According to RPBE on r2SCAN geometries, Cd diffusing by the vacancy mechanism in cubic scandium trialuminide (space group Pm-3m, no. 221) (at an Al lattice site with a paired Al vacancy, rich limits bounded by the pure elements or by spontaneously forming vacancies, no competing compounds included) (remark: the same calculation in r2SCAN missed its lab check; diffusion in real samples may be far faster) has an E_a for diffusion, equilibrium c_v, Al-rich of 2.25 eV and an E_a for diffusion, equilibrium c_v, Sc-rich of 1.67 eV.
According to RPBE on r2SCAN geometries, Li diffusing by the vacancy mechanism in hexagonal niobium disilicide (space group P6_222, no. 180) (at a Si lattice site with a paired Si vacancy, rich limits bounded by the pure elements or by spontaneously forming vacancies, no competing compounds included) (remark: the same calculation in r2SCAN missed its lab check; diffusion in real samples may be far faster) has an E_a for diffusion, equilibrium c_v, Nb-rich of 2.19 eV and an E_a for diffusion, equilibrium c_v, Si-rich of 2.98 eV.
According to optB86b-vdW on r2SCAN geometries, Ni diffusing by the vacancy mechanism in cubic zirconium(IV) carbide (space group Fm-3m, no. 225) (at a C lattice site with a paired C vacancy, rich limits bounded by the pure elements or by spontaneously forming vacancies, no competing compounds included) (remark: the same calculation in r2SCAN missed its lab check; diffusion in real samples may be far faster) has an E_a for diffusion, equilibrium c_v, Zr-rich of 2.57 eV and an E_a for diffusion, equilibrium c_v, C-rich of 3.76 eV.
According to RPBE on r2SCAN geometries, Si diffusing by the vacancy mechanism in cubic hafnium(IV) carbide (space group Fm-3m, no. 225) (at a C lattice site with a paired C vacancy, rich limits bounded by the pure elements or by spontaneously forming vacancies, no competing compounds included) (remark: the same calculation in r2SCAN missed its lab check; diffusion in real samples may be far faster) has an E_a for diffusion, equilibrium c_v, Hf-rich of 2.68 eV and an E_a for diffusion, equilibrium c_v, C-rich of 3.80 eV.
At the r²SCAN level, vanadium diffusing by the vacancy mechanism in orthorhombic titanium disilicide (space group Cmcm, no. 63) (on the Ti site, paired with a V_Ti, axes a < c < b, rich limits from the pure elements or spontaneous vacancy formation, competing phases ignored) (remark: this method missed its lab check; an upper bound; diffusion in real samples may be far faster) shows an E_a for diffusion, equilibrium c_v, Ti-rich of 7.54 eV and an E_a for diffusion, equilibrium c_v, Si-rich of 6.12 eV.
At the optB86b-vdW on r2SCAN geometries level, Pt diffusing by the vacancy mechanism in hexagonal titanium carbosilicide (space group P6_3/mmc, no. 194) (substitutional on the Si site, paired with V_Si) (remark: the same calculation in r2SCAN missed its lab check; diffusion in real samples may be far faster) shows an activation energy of diffusion with equilibrium vacancies, referenced to bulk Si of 2.97 eV.
At the optB86b-vdW on r2SCAN geometries level, Sc diffusing by the vacancy mechanism in hexagonal elemental ruthenium (space group P6_3/mmc, no. 194) (substitutional on the Ru site, paired with V_Ru) (remark: the same calculation in r2SCAN missed its lab check on differences between solutes) shows a diffusion activation energy at the equilibrium vacancy concentration of 4.76 eV and a Q at fixed vacancy concentration of 1.82 eV.
According to r²SCAN, Fe diffusing by the vacancy mechanism in hexagonal zirconium boride (space group P6/mmm, no. 191) (at a Zr lattice site with a paired Zr vacancy, rich limits bounded by the pure elements or by spontaneously forming vacancies, no competing compounds included) (remark: this method missed its lab check; may not be converged with the cell's size; diffusion in real samples may be far faster) has an E_a for diffusion, equilibrium c_v, Zr-rich of 9.91 eV and an E_a for diffusion, equilibrium c_v, B-rich of 6.71 eV.
At the RPBE on r2SCAN geometries level, Pd diffusing by the vacancy mechanism in cubic nickel disilicide (space group Fm-3m, no. 225) (at a Si lattice site with a paired Si vacancy, rich limits bounded by the pure elements or by spontaneously forming vacancies, no competing compounds included) (remark: the same calculation in r2SCAN missed its lab check; a lower, disordered structure isn't counted; may not be converged with the cell's size; diffusion in real samples may be far faster) shows an E_a for diffusion, equilibrium c_v, Ni-rich of 1.73 eV and an E_a for diffusion, equilibrium c_v, Si-rich of 2.20 eV.
At the PBEsol on r2SCAN geometries level, Al diffusing by the vacancy mechanism in cubic metallic silver (space group Fm-3m, no. 225) (substitutional on the Ag site, paired with V_Ag) (remark: the same calculation in r2SCAN missed its lab check on differences between solutes) shows a diffusion activation energy at the equilibrium vacancy concentration of 1.62 eV and a Q at fixed vacancy concentration of 0.63 eV.
At the RPBE on r2SCAN geometries level, Si diffusing by the vacancy mechanism in hexagonal tantalum aluminum carbide Ta2AlC (space group P6_3/mmc, no. 194) (substitutional on the Al site, paired with V_Al) (remark: the same calculation in r2SCAN missed its lab check; diffusion in real samples may be far faster) shows an activation energy of diffusion with equilibrium vacancies, referenced to bulk Al of 3.22 eV.
According to RPBE on r2SCAN geometries, In diffusing by the vacancy mechanism in cubic ScAl intermetallic (space group Pm-3m, no. 221) (initial In substitution on the Sc sublattice with an Sc vacancy, most stable pair places In on an Al site, chemical-potential bounds set by the pure elements or zero vacancy formation energy, no other compounds considered) (remark: the same calculation in r2SCAN missed its lab check; the whole cell distorts, so it may depend on the cell's size; an upper bound; diffusion in real samples may be far faster) has an E_a for diffusion, equilibrium c_v, Sc-rich of 2.18 eV and an E_a for diffusion, equilibrium c_v, Al-rich of 1.31 eV.
At the optB86b-vdW on r2SCAN geometries level, Y diffusing by the vacancy mechanism in cubic RuTi intermetallic (space group Pm-3m, no. 221) (at a Ti lattice site with a paired Ti vacancy, rich limits bounded by the pure elements or by spontaneously forming vacancies, no competing compounds included) (remark: the same calculation in r2SCAN missed its lab check; an upper bound; diffusion in real samples may be far faster) shows an E_a for diffusion, equilibrium c_v, Ru-rich of 4.31 eV and an E_a for diffusion, equilibrium c_v, Ti-rich of 5.84 eV.
According to PBEsol on r2SCAN geometries, Be diffusing by the vacancy mechanism in cubic titanium(III) nitride (space group Fm-3m, no. 225) (at a Ti lattice site with a paired Ti vacancy, rich limits bounded by the pure elements or by spontaneously forming vacancies, no competing compounds included) (remark: the same calculation in r2SCAN missed its lab check; diffusion in real samples may be far faster) has an E_a for diffusion, equilibrium c_v, Ti-rich of 5.60 eV and an E_a for diffusion, equilibrium c_v, N-rich of 3.07 eV.
At the PBEsol on r2SCAN geometries level, Os diffusing by the vacancy mechanism in cubic ruthenium monoaluminide (space group Pm-3m, no. 221) (at an Al lattice site with a paired Al vacancy, rich limits bounded by the pure elements or by spontaneously forming vacancies, no competing compounds included) (remark: the same calculation in r2SCAN missed its lab check; an upper bound; a lower path may be missing; the vacancy wasn't relaxed in its final electronic state; diffusion in real samples may be far faster) shows an E_a for diffusion, equilibrium c_v, Ru-rich of 6.34 eV and an E_a for diffusion, equilibrium c_v, Al-rich of 7.60 eV.
According to r²SCAN, Bi diffusing by the vacancy mechanism in cubic columbium carbide (space group Fm-3m, no. 225) (at a Nb lattice site with a paired Nb vacancy, rich limits bounded by the pure elements or by spontaneously forming vacancies, no competing compounds included) (remark: this method missed its lab check; an upper bound; diffusion in real samples may be far faster) has an E_a for diffusion, equilibrium c_v, Nb-rich of 6.59 eV and an E_a for diffusion, equilibrium c_v, C-rich of 6.53 eV.
According to r²SCAN, Pd migration by the vacancy mechanism in NbN (space group P-6m2) (on Nb's site, paired with a vacancy of Nb, rich limits set by the pure elements or spontaneous vacancies, ignoring other compounds) (remark: this method missed its lab check; diffusion in real samples may be far faster) has an E_a for diffusion, equilibrium c_v, Nb-rich of 5.65 eV and an E_a for diffusion, equilibrium c_v, N-rich of 3.00 eV.
At the r²SCAN level, Re migration by the vacancy mechanism in V2AlC (space group P63/mmc) (on Al's site, paired with a vacancy of Al) (remark: this method missed its lab check; diffusion in real samples may be far faster) shows an activation energy of diffusion with equilibrium vacancies, referenced to bulk Al of 4.50 eV.
According to r²SCAN, Pd migration by the vacancy mechanism in MoC (space group P-6m2) (on Mo's site, paired with a vacancy of Mo, rich limits set by the pure elements or spontaneous vacancies, ignoring other compounds) (remark: this method missed its lab check; diffusion in real samples may be far faster) has an E_a for diffusion, equilibrium c_v, Mo-rich of 8.37 eV and an E_a for diffusion, equilibrium c_v, C-rich of 7.95 eV.
According to optB86b-vdW on r2SCAN geometries, Li diffusing by the vacancy mechanism in tetragonal Ti2CN (space group I4_1/amd, no. 141) (ordered compound, not a random alloy, X_Ti–V_Ti pair (X = migrating atom)) (remark: the same calculation in r2SCAN missed its lab check; diffusion in real samples may be far faster) has an activation energy of diffusion with equilibrium vacancies, referenced to bulk Ti of 9.69 eV.
According to RPBE on r2SCAN geometries, Cd migration by the vacancy mechanism in Nb4N3 (space group I4/mmm) (on Nb's site, paired with a vacancy of Nb, rich limits set by the pure elements or spontaneous vacancies, ignoring other compounds) (remark: the same calculation in r2SCAN missed its lab check; diffusion in real samples may be far faster) has an E_a for diffusion, equilibrium c_v, Nb-rich of 4.49 eV and an E_a for diffusion, equilibrium c_v, N-rich of 3.12 eV.
According to r²SCAN, Os migration by the vacancy mechanism in Ti (space group P63/mmc) (on Ti's site, paired with a vacancy of Ti) (remark: this method missed its lab check on differences between solutes; a lower path may be missing) has a diffusion activation energy at the equilibrium vacancy concentration of 2.99 eV and a Q at fixed vacancy concentration of 0.65 eV.
According to RPBE on r2SCAN geometries, Sb diffusing by the vacancy mechanism in trigonal Ni2Al3 intermetallic (space group P-3m1, no. 164) (at an Al lattice site with a paired Al vacancy, rich limits bounded by the pure elements or by spontaneously forming vacancies, no competing compounds included) (remark: the same calculation in r2SCAN missed its lab check; an upper bound; diffusion in real samples may be far faster) has an E_a for diffusion, equilibrium c_v, Ni-rich of 2.35 eV and an E_a for diffusion, equilibrium c_v, Al-rich of 3.34 eV.
According to optB86b-vdW on r2SCAN geometries, Ga diffusing by the vacancy mechanism in cubic ruthenium monosilicide (space group Pm-3m, no. 221) (at a Si lattice site with a paired Si vacancy, rich limits bounded by the pure elements or by spontaneously forming vacancies, no competing compounds included) (remark: the same calculation in r2SCAN missed its lab check; may not be converged with the cell's size; diffusion in real samples may be far faster) has an E_a for diffusion, equilibrium c_v, Ru-rich of 1.78 eV and an E_a for diffusion, equilibrium c_v, Si-rich of 2.38 eV.